Computed values

Calculations on the (111) surface of TaNbB (Cmcm) with r²SCAN+rVV10 yield a surface energy of 3.30 J/m². With r²SCAN, we obtain for the BiScO4(110) surface (#109) a surface energy of 1.16 J/m². Calculations on the LiSiB(110) surface (#216) with r²SCAN+rVV10 yield a surface energy of 1.92 J/m². Calculations on the BaDyCuTe3(011) surface (#63) with r²SCAN+rVV10 yield a surface energy of 0.51 J/m².